Calculated properties

DFT (PBE) predicts that WTiO4 (space group Cmmm) (+2.4% shear strain between [100] and [001]) has a density of states within about 0.2 eV of the Fermi level of 0.624 states/eV per atom, an energy relative to the unstrained cell of 2.450 meV/atom and a shear stress of 2.945 GPa.

DFT (r2SCAN) gives a two-dimensional structure of vanadium disulfide (VS2) (+0.75% uniaxial strain in its plane, at right angles to a shortest lattice vector) a density of states within about 0.2 eV of the Fermi level of 0.784 states/eV per atom, an energy relative to the unstrained cell of 0.538 meV/atom and a uniaxial stress, positive in tension of 0.709 N/m.